Computed values

* Al₄Pt₉Ni₃ (space group Amm2, no. 38): SevenNet-l3i5 (machine-learned potential) (remark: without LO-TO splitting) highest phonon wavenumber at q = 0 (without LO–TO splitting) 302 cm^-1
* In₇NP₆ (space group R3m, no. 160): MACE-MPA-0 (machine-learned potential) (remark: without LO-TO splitting) highest phonon wavenumber at q = 0 (without LO–TO splitting) 513 cm^-1
* Li₃Na₂RbP₂ (space group R-3m, no. 166): DFT (PBEsol) (remark: without LO-TO splitting) highest phonon wavenumber at q = 0 (without LO–TO splitting) 596 cm^-1
* CdSn₃S₂Se₂ (space group R-3m, no. 166): MACE-MPA-0 (machine-learned potential) (remark: without LO-TO splitting) highest phonon wavenumber at q = 0 (without LO–TO splitting) 215 cm^-1
* CuNi₂Zr₂ (space group C2/c, no. 15): EAM (force field) (remark: without LO-TO splitting) highest phonon wavenumber at q = 0 (without LO–TO splitting) 302 cm^-1
* Ga₃Co₄W (space group P4/mmm, no. 123): PET-OMat-S (machine-learned potential) (remark: without LO-TO splitting) highest phonon wavenumber at q = 0 (without LO–TO splitting) 254 cm^-1
* CoNi₂Mn (space group I4/mmm, no. 139): SevenNet-l3i5 (machine-learned potential) (remark: without LO-TO splitting) highest phonon wavenumber at q = 0 (without LO–TO splitting) 292 cm^-1
* Ir4SiGe (space group Pmn21): SevenNet-0 (machine-learned potential) (remark: doubtful: it relaxed to a cell whose proportions differ from the given one's by over 8%; without LO-TO splitting) highest phonon wavenumber at q = 0 (without LO–TO splitting) 345 cm^-1
* VZr₂HfTe₈ (space group P2/m, no. 10): rVV10 (remark: without LO-TO splitting) highest phonon wavenumber at q = 0 (without LO–TO splitting) 214 cm^-1
* Ni3AuC (space group Pm-3m): SOGGA (remark: without LO-TO splitting) highest phonon wavenumber at q = 0 (without LO–TO splitting) 526 cm^-1
* Au6Al (space group R-3): SevenNet-l3i5 (machine-learned potential) (remark: without LO-TO splitting) highest phonon wavenumber at q = 0 (without LO–TO splitting) 260 cm^-1
* SiHBr₃ (space group P6₃, no. 173): r2SCAN+D3(BJ) (remark: without LO-TO splitting) highest phonon wavenumber at q = 0 (without LO–TO splitting) 2316 cm^-1
* PdNb (space group P4/nmm, no. 129): HISS (remark: without LO-TO splitting) highest phonon wavenumber at q = 0 (without LO–TO splitting) 251 cm^-1
* NbLaCa₂O₆ (space group C2/m, no. 12): MACE-MPA-0 (machine-learned potential) (remark: without LO-TO splitting) highest phonon wavenumber at q = 0 (without LO–TO splitting) 710 cm^-1
* Al₃Zn₃Hf₂ (space group Pmmm, no. 47): PET-MAD-S 1.6 (machine-learned potential) (remark: without LO-TO splitting) highest phonon wavenumber at q = 0 (without LO–TO splitting) 336 cm^-1
* Co₂PtSc (space group P4/mmm, no. 123): SevenNet-0 (machine-learned potential) (remark: doubtful: it relaxed to a cell whose proportions differ from the given one's by over 8%; without LO-TO splitting) highest phonon wavenumber at q = 0 (without LO–TO splitting) 199 cm^-1